Simulation summary

Ca5Al4 (C2/m), silicon incorporated on the aluminum sublattice (next to 1 Al), substitution level 1/16 / DFT (PBEsol) / substitution energy -0.85 eV